First-principles data

When MgMnCu2N (P4/mmm) is calculated with LDA (remark: not the ground state), the total magnetic moment per atom is 0.45 μB per atom. We ran GGA-PBEsol on Ni2AuZn (P4/mmm) (at 7.5 GPa) and found that its total magnetic moment per atom is 0.12 μB per atom.